First-principles data

compound & space group & functional & result \\
\hline
AuNiTa$_{6}$ & Pm-3, No. 200 & r2SCAN & unscreened plasma frequency 3.95 eV; Fermi-surface rms average of v$_{F}$ 2.68 ×10⁵ m/s; electrical resistivity times electron MFP 9.63 ×10⁻¹⁶ Ω m² \\
BaCuSn3 & I4mm & r2SCAN & unscreened plasma frequency 4.69 eV; Fermi-surface rms average of v$_{F}$ 9.49 ×10⁵ m/s; electrical resistivity times electron MFP 23.1 ×10⁻¹⁶ Ω m²; plasma frequency along the direction where it is lowest 2.14 eV; largest intraband plasma frequency 5.54 eV; resistivity scaling figure of merit ρλ for the best axis 17.0 ×10⁻¹⁶ Ω m² \\
Al$_{4}$AgLa & C2/m, No. 12 & r2SCAN & unscreened plasma frequency 3.25 eV; Fermi-surface rms average of v$_{F}$ 5.02 ×10⁵ m/s; electrical resistivity times electron MFP 25.6 ×10⁻¹⁶ Ω m²; plasma frequency along the direction where it is lowest 2.68 eV; largest intraband plasma frequency 3.55 eV; resistivity scaling figure of merit ρλ for the best axis 22.4 ×10⁻¹⁶ Ω m² \\
Ba2AuAl & R3m & r2SCAN+rVV10 & unscreened plasma frequency 2.75 eV; Fermi-surface rms average of v$_{F}$ 4.11 ×10⁵ m/s; electrical resistivity times electron MFP 29.2 ×10⁻¹⁶ Ω m²; plasma frequency along the direction where it is lowest 1.95 eV; largest intraband plasma frequency 3.07 eV; resistivity scaling figure of merit ρλ for the best axis 24.2 ×10⁻¹⁶ Ω m² \\
Mn2Fe5 & P-1 & r2SCAN & unscreened plasma frequency 3.14 eV; Fermi-surface rms average of v$_{F}$ 2.57 ×10⁵ m/s; electrical resistivity times electron MFP 15.4 ×10⁻¹⁶ Ω m²; plasma frequency along the direction where it is lowest 2.98 eV; largest intraband plasma frequency 3.33 eV; resistivity scaling figure of merit ρλ for the best axis 13.5 ×10⁻¹⁶ Ω m² \\
Ca4Mg2Ag5 & Ibam & r2SCAN & unscreened plasma frequency 3.36 eV; Fermi-surface rms average of v$_{F}$ 4.45 ×10⁵ m/s; electrical resistivity times electron MFP 21.3 ×10⁻¹⁶ Ω m²; plasma frequency along the direction where it is lowest 3.18 eV; largest intraband plasma frequency 3.53 eV; resistivity scaling figure of merit ρλ for the best axis 19.8 ×10⁻¹⁶ Ω m² \\
Ga$_{2}$CuNiSr$_{2}$ & Ibam, No. 72 & r2SCAN & unscreened plasma frequency 3.49 eV; Fermi-surface rms average of v$_{F}$ 3.93 ×10⁵ m/s; electrical resistivity times electron MFP 17.0 ×10⁻¹⁶ Ω m²; plasma frequency along the direction where it is lowest 2.41 eV; largest intraband plasma frequency 3.94 eV; resistivity scaling figure of merit ρλ for the best axis 13.2 ×10⁻¹⁶ Ω m² \\
Sn$_{2}$Sr$_{3}$Ge$_{2}$ & Immm, No. 71 & r2SCAN & unscreened plasma frequency 3.38 eV; Fermi-surface rms average of v$_{F}$ 5.76 ×10⁵ m/s; electrical resistivity times electron MFP 26.3 ×10⁻¹⁶ Ω m²; plasma frequency along the direction where it is lowest 1.92 eV; largest intraband plasma frequency 4.88 eV; resistivity scaling figure of merit ρλ for the best axis 14.0 ×10⁻¹⁶ Ω m² \\
Ti$_{4}$Sb$_{3}$ & I-43d, No. 220 & r2SCAN & unscreened plasma frequency 2.37 eV; Fermi-surface rms average of v$_{F}$ 2.22 ×10⁵ m/s; electrical resistivity times electron MFP 20.3 ×10⁻¹⁶ Ω m² \\
Bi3AmS6 & P21/m & r2SCAN+rVV10 & unscreened plasma frequency 0.33 eV; Fermi-surface rms average of v$_{F}$ 0.62 ×10⁵ m/s; electrical resistivity times electron MFP 327 ×10⁻¹⁶ Ω m²; plasma frequency along the direction where it is lowest 0.19 eV; largest intraband plasma frequency 0.45 eV; resistivity scaling figure of merit ρλ for the best axis 198 ×10⁻¹⁶ Ω m² \\
Ag$_{3}$Ba$_{6}$Ge$_{5}$ & Cm, No. 8 & r2SCAN & unscreened plasma frequency 1.50 eV; Fermi-surface rms average of v$_{F}$ 3.15 ×10⁵ m/s; electrical resistivity times electron MFP 75.1 ×10⁻¹⁶ Ω m²; plasma frequency along the direction where it is lowest 1.18 eV; largest intraband plasma frequency 1.88 eV; resistivity scaling figure of merit ρλ for the best axis 48.5 ×10⁻¹⁶ Ω m² \\
Gd$_{2}$B$_{3}$C$_{2}$ & Cmmm, No. 65 & r2SCAN & unscreened plasma frequency 3.57 eV; Fermi-surface rms average of v$_{F}$ 5.18 ×10⁵ m/s; electrical resistivity times electron MFP 21.9 ×10⁻¹⁶ Ω m²; plasma frequency along the direction where it is lowest 3.28 eV; largest intraband plasma frequency 3.80 eV; resistivity scaling figure of merit ρλ for the best axis 19.1 ×10⁻¹⁶ Ω m² \\
Y3ZnAl3 & C2/m & r2SCAN & unscreened plasma frequency 2.32 eV; Fermi-surface rms average of v$_{F}$ 3.13 ×10⁵ m/s; electrical resistivity times electron MFP 30.4 ×10⁻¹⁶ Ω m²; plasma frequency along the direction where it is lowest 2.11 eV; largest intraband plasma frequency 2.56 eV; resistivity scaling figure of merit ρλ for the best axis 25.7 ×10⁻¹⁶ Ω m² \\
In$_{3}$PtBa$_{3}$ & C2/m, No. 12 & r2SCAN & unscreened plasma frequency 2.68 eV; Fermi-surface rms average of v$_{F}$ 3.58 ×10⁵ m/s; electrical resistivity times electron MFP 27.0 ×10⁻¹⁶ Ω m²; plasma frequency along the direction where it is lowest 1.49 eV; largest intraband plasma frequency 3.91 eV; resistivity scaling figure of merit ρλ for the best axis 13.1 ×10⁻¹⁶ Ω m² \\
Rh$_{6}$MnMo$_{5}$ & Cmmm, No. 65 & r2SCAN & unscreened plasma frequency 4.66 eV; Fermi-surface rms average of v$_{F}$ 4.63 ×10⁵ m/s; electrical resistivity times electron MFP 11.3 ×10⁻¹⁶ Ω m²; plasma frequency along the direction where it is lowest 4.35 eV; largest intraband plasma frequency 5.21 eV; resistivity scaling figure of merit ρλ for the best axis 8.76 ×10⁻¹⁶ Ω m² \\
PtRu$_{4}$Zr$_{5}$ & P4/mmm, No. 123 & r2SCAN & unscreened plasma frequency 4.39 eV; Fermi-surface rms average of v$_{F}$ 4.52 ×10⁵ m/s; electrical resistivity times electron MFP 12.8 ×10⁻¹⁶ Ω m²; plasma frequency along the direction where it is lowest 4.28 eV; largest intraband plasma frequency 4.58 eV; resistivity scaling figure of merit ρλ for the best axis 10.8 ×10⁻¹⁶ Ω m² \\